Calculated properties

Q: What does r2SCAN+U give for Ca4Mn2RuO9 (R3)?
A: The density is 4.30 g/cm³.

Task: estimate the r2SCAN+rVV10 result for CrWO4 (C2/m, no. 12).
Answer: density 8.01 g/cm³, energy above competing phases -27 meV/atom and cohesive energy 6.32 eV/atom

Task: estimate the r2SCAN+rVV10 result for 2H-GaS.
Answer: density 3.91 g/cm³, energy above competing phases -92 meV/atom and cohesive energy 3.83 eV/atom
In the lab, it shows a density of 3.86 g/cm³ (hexagonal (lamellar)).

Task: estimate the r²SCAN result for CsTlPb (I-42m, no. 121).
Answer: density 7.00 g/cm³, cohesive energy 2.03 eV/atom and states at Fermi level 0.282 per eV per atom

Task: estimate the r²SCAN result for Co2NiGe (Cmcm, no. 63).
Answer: density 9.13 g/cm³, cohesive energy 4.55 eV/atom and states at Fermi level 0.688 per eV per atom

Task: estimate the r²SCAN result for Rb2MgCdH6 (Fm-3m, no. 225).
Answer: density 3.67 g/cm³, energy above competing phases 53 meV/atom and cohesive energy 2.03 eV/atom

Task: estimate the r²SCAN result for KCu2VO4 (I-42m, no. 121) (non-spin-polarized).
Answer: density 4.63 g/cm³ and cohesive energy 4.76 eV/atom

Q: What does r2SCAN+U give for Li4GaCr3O8 (P2/m)?
A: The density is 4.52 g/cm³ and the energy above competing phases is 12 meV/atom.

Task: estimate the r²SCAN result for Zr4Bi3 (I-43d).
Answer: density 9.58 g/cm³, energy above competing phases 46 meV/atom, cohesive energy 4.65 eV/atom and states at Fermi level 0.75 per eV per atom

Q: What does PBE give for Sr2ScPaO6 (P21/c, no. 14)?
A: The density is 6.13 g/cm³ and the cohesive energy is 6.67 eV/atom.

Task: estimate the r²SCAN result for UNi2Si3 (I4/mmm, no. 139).
Answer: density 8.07 g/cm³, energy above competing phases 43 meV/atom, cohesive energy 5.36 eV/atom and states at Fermi level 0.55 per eV per atom

Task: estimate the PBE result for Sc2Hf5O13 (P1, no. 1).
Answer: density 8.51 g/cm³, energy above competing phases 62 meV/atom and cohesive energy 7.47 eV/atom